At the r2SCAN level, NaAg$_{4}$Cl$_{5}$ (#139) (+1.5% uniaxial strain along [001]) shows a lowest ω$_{opt}$(Γ) (< 0 if imaginary) of 23.87 cm^-1.
According to PBEsol, MgVO$_{3}$ (#63) (+0.8% biaxial strain in the (100) plane) has a lowest ω$_{opt}$(Γ) (< 0 if imaginary) of 95.72 cm^-1.
At the rVV10 level, Mo$_{2}$TiTe$_{6}$ (#12) shows a lowest ω$_{opt}$(Γ) (< 0 if imaginary) of -61.13 cm^-1.
At the GAM level, Ni$_{2}$AgAl$_{3}$ (#65) shows a lowest ω$_{opt}$(Γ) (< 0 if imaginary) of 73.71 cm^-1.
According to SevenNet-0 (machine-learned potential), RbCsO (#216) has a lowest ω$_{opt}$(Γ) (< 0 if imaginary) of 83.42 cm^-1.
According to HISS, ScMnNiPt (#216) (on the lattice of ScMnRhPt) has a lowest ω$_{opt}$(Γ) (< 0 if imaginary) of 147.2 cm^-1.
Experimentally, BaGeO3 (hexagonal) has a refractive index of 1.726 (at 589 nm, greatest principal value). According to r2SCAN, BaGeO$_{3}$ (#148) has a lowest ω$_{opt}$(Γ) (< 0 if imaginary) of 95.82 cm^-1, a mean clamped-ion dielectric constant of 3.851, a static refractive index n(0) averaged over directions of 1.962 and a linear birefringence (e-ray index minus o-ray index) of -0.051.
According to r2SCAN, ordered AlP$_{0.4}$Sb$_{0.6}$ (#160) has a lowest ω$_{opt}$(Γ) (< 0 if imaginary) of 43.86 cm^-1, a directionally averaged lattice thermal conductivity κ$_{L}$ at room temperature of 26.72 W m⁻¹ K⁻¹, a κ$_{L}$ perpendicular to c at room temperature of 31.07 W m⁻¹ K⁻¹ and a mean κ$_{lat}$ of the monoisotopic crystal at room temperature of 27.20 W m⁻¹ K⁻¹.
At the PET-OMat-S (machine-learned potential) level, Ga$_{4}$Al$_{2}$N$_{4}$SbP (#8) (-1.5% biaxial strain in the (100) plane) shows a lowest ω$_{opt}$(Γ) (< 0 if imaginary) of 108.0 cm^-1.
According to r²SCAN+D3(BJ), FrK$_{4}$Br$_{5}$ (#71) (+3.6% uniaxial strain along [010]) has a lowest ω$_{opt}$(Γ) (< 0 if imaginary) of 23.98 cm^-1, a mean clamped-ion dielectric constant of 2.464 and a static refractive index n(0) averaged over directions of 1.570.
At the PBEsol level, NbTaCo (#74) (on the lattice of NbTaV) shows a lowest ω$_{opt}$(Γ) (< 0 if imaginary) of -48.27 cm^-1.
At the HISS level, MgCaAuAg (#216) shows a lowest ω$_{opt}$(Γ) (< 0 if imaginary) of 52.97 cm^-1.
At the BEEF-vdW level, ordered LiMg$_{0.5}$Zn$_{0.5}$Bi (#115) shows a lowest ω$_{opt}$(Γ) (< 0 if imaginary) of -269.7 cm^-1.
At the HSE06 level, HfTa$_{2}$C$_{2}$ (#71) shows a lowest ω$_{opt}$(Γ) (< 0 if imaginary) of 123.1 cm^-1.
At the PET-MAD-S 1.6 (machine-learned potential) level, ordered CsCl$_{0.2}$I$_{0.8}$ (#71) shows a lowest ω$_{opt}$(Γ) (< 0 if imaginary) of 13.01 cm^-1.
According to LDA, Zn$_{3}$S$_{2}$Te (#119) has a lowest ω$_{opt}$(Γ) (< 0 if imaginary) of 54.43 cm^-1.